Calculated properties

r2SCAN + Kubo-Greenwood on PBEsol geometries predicts that Ta randomly substituted for Mo in Mo in Im-3m, no. 229 (defect-to-lattice-site ratio 12.0:100, frozen ions, orientationally averaged) (remark: the extrapolation to zero broadening is over 20% unsure; spin-orbit coupling, which is left out, would probably raise it) has a ρ$_0$ of 4.4 μΩ cm and a residual resistivity per unit defect concentration of 0.37 μΩ cm per % of sites.
PBEsol + Kubo-Greenwood predicts that Sb randomly substituted for Si in CoSi$_2$ in Fm-3m, no. 225 (concentration 18% on the silicon sublattice, 12.1 per 100 sites overall, frozen ions, orientationally averaged) (remark: the extrapolation to zero broadening is over 20% unsure) has a ρ$_0$ of 18.0 μΩ cm and a residual resistivity per unit defect concentration of 1.5 μΩ cm per % of sites.
PBEsol + Kubo-Greenwood predicts that Hf randomly substituted for Al in Al in Fm-3m, no. 225 (defect-to-lattice-site ratio 2.9:100, frozen ions, orientationally averaged) has a ρ$_0$ of 13.1 μΩ cm and a residual resistivity per unit defect concentration of 4.5 μΩ cm per % of sites.
PBEsol + Kubo-Greenwood predicts that randomly placed Hf atoms on Sc sites in Al3Sc in Pm-3m (12.0 per 100 lattice sites, or 48% of the Sc sites, atoms at rest, averaged over directions) (remark: the extrapolation to zero broadening is over 20% unsure) has a ρ$_0$ of 8.4 μΩ cm and a residual resistivity per unit defect concentration of 0.70 μΩ cm per % of sites.
r2SCAN + Kubo-Greenwood on PBEsol geometries gives Ru$_{54}$Ta$_{36}$C$_{10}$ in amorphous form (rapidly cooled from the melt, vibrations excluded) (remark: this method missed its lab check on glasses; a learned potential made the glass) a zero-temperature resistivity of 150 μΩ cm.
r2SCAN + Kubo-Greenwood on PBEsol geometries gives Nb randomly substituted for Ti in Si$_2$Ti in Fddd, no. 70 (concentration 19% on the titanium sublattice, 6.2 per 100 sites overall, frozen ions, orientationally averaged) (remark: the extrapolation to zero broadening is over 20% unsure) a ρ$_0$ of 10.6 μΩ cm and a residual resistivity per unit defect concentration of 1.7 μΩ cm per % of sites.
LDA + Kubo-Greenwood on PBEsol geometries predicts that In randomly substituted for Al in Al$_2$Cu in I4/mcm, no. 140 (concentration 9% on the aluminum sublattice, 6.2 per 100 sites overall, frozen ions, orientationally averaged) (remark: the extrapolation to zero broadening is over 20% unsure; may be somewhat high, as the method gives the perfect crystal a resistivity too) has a ρ$_0$ of 2.6 μΩ cm and a residual resistivity per unit defect concentration of 0.42 μΩ cm per % of sites.
r2SCAN + Kubo-Greenwood on PBEsol geometries predicts that amorphous Ni54Al36O10 (melt-quenched, atoms at rest) (remark: this method missed its lab check on glasses; its elements have begun to separate, so it may depend on the cell's size; a learned potential made the glass) has a zero-temperature resistivity of 127 μΩ cm.
PBEsol + Kubo-Greenwood predicts that In randomly substituted for Ru in AlRu in Pm-3m, no. 221 (concentration 24% on the ruthenium sublattice, 11.8 per 100 sites overall, frozen ions, orientationally averaged) has a ρ$_0$ of 112 μΩ cm and a residual resistivity per unit defect concentration of 9.5 μΩ cm per % of sites.
LDA + Kubo-Greenwood on PBEsol geometries gives Zn randomly substituted for W in W in Im-3m, no. 229 (defect-to-lattice-site ratio 12.0:100, frozen ions, orientationally averaged) (remark: spin-orbit coupling, which is left out, would probably raise it) a ρ$_0$ of 79.9 μΩ cm and a residual resistivity per unit defect concentration of 6.7 μΩ cm per % of sites.
LDA + Kubo-Greenwood on PBEsol geometries gives Nb randomly substituted for Cu in Cu in Fm-3m, no. 225 (defect-to-lattice-site ratio 2.9:100, frozen ions, orientationally averaged) a ρ$_0$ of 40.0 μΩ cm and a residual resistivity per unit defect concentration of 14 μΩ cm per % of sites.
PBEsol + Kubo-Greenwood gives amorphous Ru36Al24N40 (melt-quenched, atoms at rest) (remark: the same calculation in r2SCAN missed its lab check on glasses; the true value may be far higher, owing to localization; some light atoms bonded to each other; its elements have begun to separate, so it may depend on the cell's size; a learned potential made the glass) a zero-temperature resistivity of 342 μΩ cm.
r2SCAN + Kubo-Greenwood on PBEsol geometries gives W$_{54}$N$_{36}$O$_{10}$ in amorphous form (rapidly cooled from the melt, vibrations excluded) (remark: this method missed its lab check on glasses; a learned potential made the glass) a zero-temperature resistivity of 287 μΩ cm.